{"compound": "the reaction N2H4* → NH2NH* + H* on Ru(0001) precovered with 5.9 NH per nm²", "system": "1.02 nm² cell", "method": "harmonic transition-state theory on r²SCAN+rVV10//rev-vdW-DF2", "remark": "the same calculation in rev-vdW-DF2 missed its lab check on clean surfaces' barriers", "log10 of the forward rate constant in s⁻¹ at 200 °C": 7.0, "log10 of the forward rate constant in s⁻¹ at 300 °C": 8.1, "log10 of the forward rate constant in s⁻¹ at 400 °C": 8.9, "300 °C reverse rate constant per site at unit coverages, log10(k/s⁻¹)": 1.9}